Calculated properties

1. CaPZn (C2/m): DFT-r2SCAN shortest Zn–P bond length 2.48 Å, shortest Ca–P bond length 2.87 Å
2. LiNpSe$_4$Tl$_2$ (P2/m): r²SCAN+rVV10 shortest Np–Se bond length 2.65 Å, shortest Li–Se bond length 2.74 Å, shortest Tl–Se bond length 3.18 Å